DFT results

| crystal | symmetry | case | functional | result |
|---|---|---|---|---|
| Pt3Pd2 | P-3m1 | - | PBEsol | lowest ω<sub>opt</sub>(Γ) (< 0 if imaginary) 33.37 1/cm |
| CdP<sub>4</sub>STl<sub>4</sub> | R3m | - | PET-OMAD-S (machine-learned potential) | lowest ω<sub>opt</sub>(Γ) (< 0 if imaginary) 27.12 1/cm |
| AsPZn | I2<sub>1</sub>2<sub>1</sub>2<sub>1</sub> | - | HSE06 | lowest ω<sub>opt</sub>(Γ) (< 0 if imaginary) 85.49 1/cm |
| Rh-Pt-Zn compound RhPt<sub>2</sub>Zn | Cmmm | -4.5% biaxial strain parallel to (001) | PET-OMat-S (machine-learned potential) | lowest ω<sub>opt</sub>(Γ) (< 0 if imaginary) 68.50 1/cm |
| CHfN<sub>3</sub>Zr<sub>3</sub> | Pmm2 | - | PET-OMat-S (machine-learned potential) | lowest ω<sub>opt</sub>(Γ) (< 0 if imaginary) 119.0 1/cm |
| lutetium aluminum gallium nitride LuAl<sub>2</sub>Ga<sub>2</sub>N<sub>5</sub> | R3m | - | PBEsol | lowest ω<sub>opt</sub>(Γ) (< 0 if imaginary) 43.65 1/cm; average high-frequency dielectric constant 5.959; long-wavelength refractive index n<sub>∞</sub> averaged over polarisation directions 2.441; optical anisotropy Δn (n<sub>e</sub> − n<sub>o</sub>) -0.123 |
| Ti-Cu compound TiCu<sub>5</sub> | F-43m | - | PBEsol | lowest ω<sub>opt</sub>(Γ) (< 0 if imaginary) 70.73 1/cm; electron-phonon coupling strength λ 0.930; electronic MFP λ<sub>e</sub> (T = 300 K) 1.542 nm |
| Al<sub>3</sub>As<sub>5</sub>BGa | R3m | +1.5% biaxial strain in (0001), no Poisson relaxation | PBEsol | lowest ω<sub>opt</sub>(Γ) (< 0 if imaginary) 47.08 1/cm |